Computed values

NdRh2Ge2 (space group I4/mmm), (1 0 0) face, 6.2 Å thick layer by MACE-MPA-0 (machine-learned potential) -> surface energy σ 1.34 J/m2
La2PtGa (space group P21/m), (010) surface, 8.6 Å film by r²SCAN -> WF 3.08 eV
Mn2Cr3AlSe8 (space group R-3m) by rSCAN -> maximum site-projected spin moment 4.331 Bohr magnetons
Y2Zn5Si (space group P21/m), neutral vacancy on the Zn sublattice (5-fold site), 32-site supercell by PBEsol -> near-Fermi-level density of states (DOS, window half-width ≈ 0.4 eV) 0.411 states/eV per atom
AuSn2Sb (space group R3m), (11-20) face, 4.1 Å thick layer by BEEF-vdW -> theoretical VBM–CBM gap 0.00 eV
zinc telluride (space group P63mc), (10-10) face, 3.7 Å thick layer by PBEsol -> valence band maximum below the vacuum level 5.44 eV; vs measured: ZnTe (F-43m): ionisation energy 5.79 eV
In4GaAs4Sb (space group Cm), neutral vacancy on the As sublattice (site 2 of 4), relative to the pure elements, supercell of 30 atoms by r2SCAN+SOC (remark: doubtful: it includes the strain energy of another functional's geometry) -> energy of formation 2.73 eV
Hf3ZrO8 (space group P-42m) by HSE06 (remark: doubtful: the cell and its end members may not have kept one structure) -> mixing energy relative to ZrO2 and HfO2 in the P4/nbm structure 0.238 meV/atom
SrPtTeO6 (space group P312), (11-20) face, 7.9 Å thick layer by TM -> theoretical VBM–CBM gap 0.64 eV
TiPt4S10 (space group P-3m1), neutral S vacancy (site 4 of 5), 45-atom cell, from the pure elements by rVV10 -> energy of formation 1.83 eV
Au3Ga2Al, (001) film, about 10 Å thick ({001} on the underlying tetragonal axes), with Cu for the outermost Au by PBEsol -> WF 4.05 eV
Ir2Ni3 (space group R-3m) by PET-OMat-S (machine-learned potential) -> VRH shear modulus G 120.1 GPa, Young's modulus E in the Hill approximation 309.2 GPa, second-order elastic constant C11 444.1 GPa, second-order elastic constant C12 172.2 GPa, second-order elastic constant C13 142.9 GPa, second-order elastic constant C33 386.7 GPa